Calculated properties

Task: estimate the HSE result for the (110) facet of Ca₂Sn₂AsP (P4mm) (thickness t = 11.8 Å).
Answer: electron work function 3.94 eV

Q: What does GW (G0W0 from r2SCAN) give for Bi incorporated on the Si sublattice (site 1 of 2) in two-layer pseudowollastonite (CaSiO₃) (1 out of 6) (remark: doubtful)?
A: The computed widest band gap in the vicinity of the Fermi level is 3.323 eV.

Q: What does r²SCAN give for BaSrSbI (R3m)?
A: The direction-averaged hole mass mh (harmonic mean) is 0.672 m0.

Q: What does HSE give for the (100) facet of ZrMoN (P4/nmm) (thickness t = 11.2 Å)?
A: The computed VBM–CBM gap is 0.00 eV.

Q: What does r²SCAN give for the (010) surface of LaCO (C2/m) (4.0 Å film)?
A: The EA is 1.17 eV.

Task: estimate the SevenNet-l3i5+D3(BJ) (machine-learned potential) result for the (100) surface of Sr3SiO (Pnma) (7.1 Å film).
Answer: γ_surf 0.56 J/m²

Task: estimate the GGA-PBEsol result for the (001) facet of orthorhombic Cu₃Ge (thickness t = 4.5 Å).
Answer: γ_surf 1.08 J/m²

Task: estimate the GGA-PBEsol result for neutral Hf on the Zr site (site 1 of 5) in HfZr₁₂Zn₃ (P4/mmm) (32-atom supercell).
Answer: N(E) within ~0.4 eV of EF 1.013 states/eV per atom

Task: estimate the PET-OMAD-S (machine-learned potential) result for the (010) facet of Si₃CSn₂ (Cm) (thickness t = 5.8 Å).
Answer: γ_surf 1.04 J/m²

Task: estimate the r²SCAN result for Ag₂TeS₃ (Cc).
Answer: computed Eg (direct) 1.575 eV

Q: What does MGGAC give for a freestanding sheet of CaHI?
A: The valence band maximum below the vacuum level is 7.23 eV.

Task: estimate the HSE result for WP2 (Cmc21).
Answer: N(E) within ~0.4 eV of EF 0.123 states/eV per atom

Task: estimate the MS-B86bl result for the (10-10) surface of Zr2Ni4ZnAl (P-3m1) (14.1 Å film).
Answer: N(E) within ~0.2 eV of EF 0.634 states/eV per atom

Task: estimate the BEEF-vdW result for PdRhAg (P2/m).
Answer: N(E) within ~0.4 eV of EF 1.388 states/eV per atom

Q: What does vdW-DF-cx give for the (100) facet of WCr₅ (C2/m) (thickness t = 8.6 Å) (remark: doubtful: it includes the strain energy of another functional's geometry)?
A: The γ_surf is 3.85 J/m².

Task: estimate the r²SCAN result for a neutral Al vacancy (10-fold site) in Ca3Ag4Al7 (P-1) (28-atom cell, from the pure elements).
Answer: ΔEf 1.32 eV